Calculated properties

GGA-PBE run on WSiC2 (space group P3m1), Fe substituting for W, 25% Fe finished: density of states within about 0.4 eV of the Fermi level = 0.337 states/eV per atom, spin polarisation near the Fermi level = -10.79 %, net spin moment of the cell = 1.798 μB, largest spin moment on one atom = 1.862 μB
DFT-LDA run on intermetallic AgAl6 (space group C2/m), magnesium dopant on a silver site, site fraction 1/4 (remark: doubtful) finished: density of states within about 0.4 eV of the Fermi level = 0.382 states/eV per atom